Simulation summary

Crystal & System & Functional & Remark & Result \\
\hline
H-terminated Si(111) (one H per surface Si atom) & etch step (*Si)GeHCl2 + H2O(g) → *SiH + GeHCl2(OH)(g) (H2O breaking the last Ge-Si back bond), 1.15 nm² slab model & HSE06-D3(BJ)//r2SCAN+rVV10 & its k-points omit Γ, so the gap may be too wide & calculated pre-reaction bandgap of the thin slab with surface states 1.85 eV; highest occupied level of the slab relative to the vacuum level before reaction -5.78 eV; vacuum-referenced lowest unoccupied eigenvalue of the slab prior to the step -3.93 eV; calculated thin-slab band gap including surface states at the transition state 1.85 eV; calculated gap between the highest occupied and lowest unoccupied levels of the thin slab, surface states included, after the step and loss of any gaseous product 1.85 eV; highest occupied energy level of the slab relative to vacuum after the reaction step and removal of any gaseous product -5.31 eV \\
a-Si$_3$N$_4$ with coverages of 4.3 nm⁻² for F and 4.3 nm⁻² for NH & etch step F2(g) → F (on a further H) + F (on a further N), with the surface's N-H parted, which frees HF (the first reaction of F2 near the Si-N back bond of (*N)SiF3; once the site has reacted with 2 HF), at a site with one Si that starts bonded to F at 1.57, F at 1.58, F at 1.58 and N at 1.67 Å, 1.16 nm² cell & HSE06-D3(BJ)//r2SCAN+rVV10 & its edge-sharing tetrahedra may be unusually reactive; one patch of a glass that a learned potential made; one site of one small amorphous model; the surface is metastable, as it has a lower form & calculated thin-slab band gap including surface states with the products adsorbed 4.41 eV \\